We ran r2SCAN+U on CsCoMn2O6 (#162) and found that its modulus of rigidity is 33 GPa and its elastic modulus is 87 GPa. We ran r²SCAN on TiV2CN2 (#194) and found that its modulus of rigidity is 222 GPa and its elastic modulus is 539 GPa. When MnTi2O5 (#9) is calculated with r2SCAN+U, the modulus of rigidity is 71 GPa and the elastic modulus is 188 GPa. We ran r²SCAN on bismuth platinate pyrochlore and found that its modulus of rigidity is 83 GPa and its elastic modulus is 218 GPa. We ran r²SCAN on Li2AuSn (#216) and found that its modulus of rigidity is 28 GPa and its elastic modulus is 73 GPa. When CaYAs2 (R-3m) is calculated with r²SCAN, the modulus of rigidity is 23 GPa and the elastic modulus is 61 GPa. We ran r2SCAN+rVV10 on MgIrSbS3 (#4) and found that its modulus of rigidity is 61 GPa and its elastic modulus is 153 GPa. When calciotantite (CaTa4O11) is calculated with r²SCAN, the modulus of rigidity is 57 GPa and the elastic modulus is 155 GPa.